Calculated properties

## orthorhombic ordered Mg₀.₅Zn₀.₅S₀.₇₅Se₀.₂₅ (Amm2, #38)
optB88-vdW results
m_h* (harmonic average over directions): 0.507 m_e

## Hf₂ZrS₆, 2D sheet, +1% equibiaxial in-plane strain
rev-vdW-DF2 results
m_h* (harmonic average over directions): 0.260 m_e

## monoclinic ordered Ga₁.₅Al₀.₅O₃ (Cm, #8), ε_biax = +1% in the (100) plane, all other strains zero
RPBE results
m_h* (harmonic average over directions): 3.789 m_e

## rhombohedral K₆NbAsSe₈ (R3, #146)
DFT-PBE results
m_h* (harmonic average over directions): 1.313 m_e

## PbTi2SiO8 (P3m1)
DFT-r2SCAN results
remark: doubtful
m_h* (harmonic average over directions): 2.657 m_e

## rhombohedral ordered LiTa₀.₅Nb₀.₅O₃ (R3̄, #148), 2 GPa
DFT-PBE results
remark: doubtful
m_h* (harmonic average over directions): 1.766 m_e

## trigonal GeBi₂Sb₂Te₇ (P3m1, #156), ε_biax = +1.5% in the (0001) plane
GLLB-SC results
m_h* (harmonic average over directions): 0.071 m_e

## PbSi4C5 (I-4)
GFN1-xTB (tight binding) results
m_h* (harmonic average over directions): 0.841 m_e